Simulation summary

[DFT (PBEsol)] orthorhombic ZrCoZn (Cmcm, No. 63): average volume per atom = 14.9 Å³ per atom